Simulation summary

formula & symmetry & system & functional & remark & result \\
\hline
YCo$_{2}$BSi & I4mm, no. 107 & - & hybrid DFT (HSE06) & - & bulk modulus B$_{0}$ 145 GPa \\
ordered In₀.₅Al₀.₅GaPBi & Amm2 & - & DFT (PBEsol) & - & average volume per atom 26.8 Å³/atom \\
TiCu2Ag & P4mm & - & DFT (r2SCAN) & - & average volume per atom 14.2 Å³/atom \\
SbAsSSe$_{2}$ & C2/m, no. 12 & - & rVV10 & - & VRH shear modulus G 23.55 GPa; VRH Young's modulus 59.10 GPa; ω$_{max}$(Γ) of the simulation cell 227.5 cm-1; ν$_{VRH}$ 0.255 \\
LiYCl4 & C2/m & - & r2SCAN+D3(BJ) & - & average volume per atom 24.9 Å³/atom \\
Al2PAs & P3m1 & on the lattice of Ga2PAs & HISS & - & calculated minimum vertical band gap 3.185 eV \\
Mg4STeSe2 & Amm2 & - & LDA+SOC & - & VRH shear modulus G 15.29 GPa; VRH Young's modulus 41.51 GPa; ω$_{max}$(Γ) of the simulation cell 323.6 cm-1; mixing enthalpy with respect to Amm2 Mg$_{4}$STe$_{3}$ and Amm2 Mg$_{4}$SSe$_{3}$ 15.84 meV atom⁻¹; ν$_{VRH}$ 0.358; longitudinal acoustic velocity (polycrystalline average) 4.565 km s⁻¹ \\
LaPd$_{2}$Pt$_{2}$Ag & Imm2, no. 44 & in the SrPd$_{2}$Pt$_{2}$Ag lattice & DFT (r2SCAN) & - & electronic DOS in a window of about ±0.2 eV centered on the Fermi energy 0.750 states/eV per atom \\
Na$_{3}$HF$_{2}$ & Immm, no. 71 & uniaxial strain ε = -1.6% along [001] & DFT (r2SCAN) & - & strain energy per atom 0.720 meV atom⁻¹; stress along the uniaxial loading direction (positive for tension) -1.152 GPa \\
rock-salt indium mononitride & Fm-3m, no. 225 & uniaxially strained by +3% along [110], zero transverse strain & SevenNet-l3i5 (machine-learned potential) & - & lowest optical phonon frequency at Γ (imaginary shown as negative) 200.3 cm-1 \\
Ta$_{3}$Ag & Cmmm, no. 65 & - & DFT (PBEsol) & - & average volume per atom 17.3 Å³/atom \\
GaAl$_{2}$BP$_{4}$ & R3m, no. 160 & - & TASK & - & calculated minimum vertical band gap 1.597 eV \\
CdBeSSe & Pmn21 & - & DFT (r2SCAN) & - & low-frequency dielectric constant 8.9 \\
Y$_{2}$Si$_{2}$O$_{7}$ (YPS) & Fd-3m, no. 227 & - & r2SCAN+rVV10 & - & m$_{e}$* 1.30 m₀ \\
CuIn$_{2}$SnBi & P3m1, no. 156 & - & hybrid DFT (HSE06) & - & average volume per atom 25.9 Å³/atom \\
Mg$_{3}$CdIn$_{2}$Bi$_{2}$ & Fmmm, no. 69 & - & SevenNet-0 (machine-learned potential) & - & ω$_{max}$(Γ) of the simulation cell 149.6 cm-1 \\
NbCoSi & F-43m, no. 216 & uniaxial strain ε = +4.5% along [111] & rSCAN & - & average volume per atom 14.9 Å³/atom \\
KLi$_{2}$Sb & Fm-3m, no. 225 & - & DFT (r2SCAN) & - & average volume per atom 23.3 Å³/atom \\
SnZrSSe$_{3}$ & P3m1, no. 156 & - & DFT (LDA) & doubtful: the gap is so narrow that the bands may be crossed or inverted & calculated minimum vertical band gap 0.927 eV \\
BeCN$_{2}$ & I-4m2, no. 119 & uniaxial strain ε = +1% along [001] & DFT (PBEsol) & - & calculated bandgap energy 3.49 eV \\
ScTiAl$_{6}$ & P-6m2, no. 187 & - & PET-OMat-S (machine-learned potential) & - & E$_{f}$ -0.36 eV per atom \\
VNbCSn & P-3m1, no. 164 & - & DFT (PBEsol) & - & average volume per atom 14.4 Å³/atom \\
GeScSbSe & P3m1, no. 156 & - & r2SCAN+D3(BJ) & - & hole conductivity effective mass (directional harmonic mean) 1.730 m₀ \\
GaB3Sb2As2 & Cm & -1% uniaxial strain along [010] & hybrid DFT (HSE06) & - & calculated minimum vertical band gap 0.613 eV \\